Calculated properties

- Fe2Pt5Al [P4/mmm]: r2SCAN first-step sulfur uptake by weight of starting material 2.9 %
- NiPdSi [P-62m]: r2SCAN first-step sulfur uptake by weight of starting material 33.2 %
- copper iron selenide [I-42d]: r2SCAN first-step sulfur uptake by weight of starting material 23.1 %
- NiPdGe [Pnma]: r2SCAN first-step sulfur uptake by weight of starting material 13.5 %